{"formula": "unsupported (001) nanosheet comprising 6 cationic layers of m-Hf₀.₅Zr₀.₅O₂ (P21/c)", "case": "Hf and Zr in alternate planes, 2×1 cell, bare, doped with 2 Sc for Hf and 1 O vacancy per 53 Å² cell, dopants in the outermost cation layer at the face with the lower vacuum level before doping", "xc": "r2SCAN+rVV10", "remark": "not checked against measurements", "average ECN of Sc": 4.1, "avg. bond length (Sc) [Å]": 1.998, "mean QTAIM charge of Sc [e]": 2.04, "nearest-neighbor Sc–Sc distance [Å]": 3.77, "distance from the O vacancy to the nearest Sc atom [Å]": 2.38, "average change in the vectors between bonded atoms far from any dopant [Å]": 0.01}
{"formula": "freestanding (0001)-oriented film of wurtzite AlN (P63mc, 7 cation layers thick)", "case": "2×2 surface cell, positive face with 3 OH⁻ added, negative face with 3 H⁺ added, 1 Sc replacing Al per 33 Å² cell, located in the negative face's outermost cation layer", "xc": "r2SCAN+rVV10", "remark": "not checked against measurements", "average ECN of Sc": 3.9, "avg. bond length (Sc) [Å]": 2.012, "mean QTAIM charge of Sc [e]": 1.86, "average change in the vectors between bonded atoms far from any dopant [Å]": 0.00}